DFT results

Li₂ZnGeS₄ [I-42m, no. 121]
functional: DFT-r2SCAN
ρ: 2.953 g/cm³
mean nearest-neighbor separation: 2.286 Å
length of lattice vector a: 5.273 Å
c: 11.33 Å
mean Li-site bond distance (CN = 4): 2.393 Å
lab value: Li2ZnGeS4 (α, orthorhombic): density = 2.922 g/cm³ (X-ray density)

Ti3Ni3In2Ga [Amm2]
functional: MACE-MPA-0 (machine-learned potential)
V/N: 15.5 Å³/atom

LaNiO4 [P-1], +2% uniaxial strain along [001], other dimensions held
functional: DFT-HSE06
net magnetic moment μ: 0.17 μ_B/atom

TiSe₂ [P6₃mc, no. 186], biaxial ε_∥ = +1.6%, (0001) plane
functional: HSE06+D3(BJ)
density of states N(E) averaged over approximately E_F ± 0.2 eV: 0.149 states/eV per atom
total energy per atom referenced to zero strain: 3.912 meV/atom
mean in-plane stress σ_∥ (positive = tensile): 1.993 GPa

Ti₂N₂O [Cmc2₁, no. 36]
functional: DFT-PBEsol
CBM effective mass: 0.92 mₑ

Ba3SrZn4O8 [Pm]
functional: DD-RSH-CAM+SOC
theoretical band gap E_g: 5.28 eV

RbInSbH [P3m1, no. 156], at the lattice parameters of RbGaSbH
functional: HSEsol
theoretical lowest direct band-gap energy E_dir: 1.806 eV

NbTa₂W₃ [P2/m, no. 10]
functional: MACE-MPA-0 (machine-learned potential)
V/N: 17.0 Å³/atom

MgPbCdSnTe4 [P2/m]
functional: BEEF-vdW
polycrystalline transverse sound velocity: 1.752 km/s
θ_D from the mean sound velocity: 183.5 K

TaCo₂ [P-1, no. 2]
functional: DFT-r2SCAN
remark: doubtful: the cell isn't fully relaxed
net magnetic moment μ: 0.41 μ_B/atom

HfVAl₂ [P4/mmm, no. 123]
functional: DFT-HSE06
theoretical band gap E_g: 0.00 eV

Sn3PtS4Se2Te2 [P1]
functional: rVV10
theoretical band gap E_g: 0.39 eV

MgCd₂ZnTe₄ [Pmm2, no. 25]
functional: DD-r2SCANH
theoretical band gap E_g: 2.45 eV

Zn2InN [P63/mmc]
functional: HSE12s
density of states N(E) averaged over approximately E_F ± 0.2 eV: 0.281 states/eV per atom

HgHfCl₆ [R-3, no. 148], +4.5% uniaxial deformation along [0001]
functional: DFT-r2SCAN
V/N: 26.1 Å³/atom

In₃As₂N [I-4m2, no. 119]
functional: DFT-PBEsol
bulk modulus: 72 GPa